Computed values

H at an interstitial site in a-Ga₂O₃, independent structural model 5 with 180 atoms / HISS (remark: a learned potential made the glass; the activation energy is too high, to judge by measurements) / long-range migration enthalpy Em from the ground-state site, q = +1: 1.60 eV
O-vacancy defect in a-In-Ga-Zn-O of metal composition In:Ga:Zn = 1:1:2 (atomic), independent structural model 7 with 162 atoms / DD-PBE0 (remark: a learned potential made the glass; not checked against measurements; corrected for the glass's own relaxation) / long-range migration enthalpy Em from the ground-state site, q = +2: 1.49 eV
missing oxygen atom in an amorphous InGaZnO₄ network quenched at 270 K/ps, independent structural model 2 with 168 atoms / DD-PBE0 (remark: a learned potential made the glass; not checked against measurements; corrected for the glass's own relaxation) / long-range migration enthalpy Em from the ground-state site, q = +2: 1.71 eV
O-vacancy defect in a-In-Ga-Zn-O of metal composition In:Ga:Zn = 10:1:1 (atomic), independent structural model 3 with 177 atoms / r2SCAN (remark: a learned potential made the glass; not checked against measurements; corrected for the glass's own relaxation) / long-range migration enthalpy Em from the ground-state site, q = +2: 1.29 eV
O-site vacancy in 1:3 In:Zn amorphous oxide (cation atomic ratio), independent structural model 5 with 153 atoms / r2SCAN (remark: a learned potential made the glass; not checked against measurements) / long-range migration enthalpy Em from the ground-state site, q = +2: 1.07 eV
H interstitial in amorphous In-Ga-Zn-O (In:Ga:Zn = 3:1:2), independent structural model 7 with 168 atoms / r2SCAN (remark: a learned potential made the glass; the activation energy is too high, to judge by measurements) / long-range migration enthalpy Em from the ground-state site, q = +1: 1.44 eV
O-site vacancy in 2:1 Ga:Zn amorphous oxide (cation atomic ratio), independent structural model 7 with 168 atoms / HSE06 (relaxed in HSE06) (remark: a learned potential made the glass; not checked against measurements; corrected for the glass's own relaxation) / long-range migration enthalpy Em from the ground-state site, q = +2: 1.80 eV
O-vacancy defect in a-In-Ga-Zn-O of metal composition In:Ga:Zn = 3:2:1 (atomic), independent structural model 8 with 174 atoms / r2SCAN (remark: a learned potential made the glass; not checked against measurements) / long-range migration enthalpy Em from the ground-state site, q = +2: 1.31 eV
interstitial H in amorphous In-Ga oxide (In:Ga = 2:1), mean over samples / HSE06 (relaxed in HSE06) (remark: a learned potential made the glass; the activation energy is too high, to judge by measurements) / long-range migration enthalpy Em from the ground-state site, q = +1: 1.36 eV
hydrogen interstitial (H_i) in amorphous In-Zn oxide with In:Zn = 1:2, independent structural model 3 with 156 atoms / HISS (remark: a learned potential made the glass; the activation energy is too high, to judge by measurements; the highest saddle's energy is only estimated) / long-range migration enthalpy Em from the ground-state site, q = +1: 1.48 eV
hydrogen interstitial (H_i) in amorphous Ga-Zn oxide with Ga:Zn = 1:1, independent structural model 5 with 162 atoms / HSE06 (relaxed in HSE06) (remark: a learned potential made the glass; the activation energy is too high, to judge by measurements) / long-range migration enthalpy Em from the ground-state site, q = +1: 1.20 eV
O-site vacancy in 5:1 In:Zn amorphous oxide (cation atomic ratio), independent structural model 6 with 174 atoms / HSE06 (relaxed in HSE06) (remark: a learned potential made the glass; not checked against measurements) / long-range migration enthalpy Em from the ground-state site, q = +2: 1.26 eV